Calculated properties

[LAK] hexagonal WGe2 (tungsten digermanide) (space group P6222, hexagonal): volume = 15.3 Å³/atom
[r²SCAN+SOC] rhombohedral Mg2Hg3S4Se (space group R3m, rhombohedral): volume = 25.1 Å³/atom
[HSEsol] Ta2AuAl (space group P4/mmm): volume = 16.4 Å³/atom
[PBEsol] tetragonal Pt6SiGe (space group I-42m, tetragonal): volume = 14.8 Å³/atom
[HISS] Cd3Zn2Se2Te3 (space group R3m): volume = 29.7 Å³/atom
[r²SCAN] rhombohedral InGa3AsSb3 (space group R3m, rhombohedral): volume = 28.9 Å³/atom
[TM] tetragonal Ti4HfRu (space group P4/mmm, tetragonal): volume = 16.9 Å³/atom
[PET-MAD-S 1.6 (machine-learned potential)] rhombohedral Ta2PtAg3 (space group R-3m, rhombohedral): volume = 17.1 Å³/atom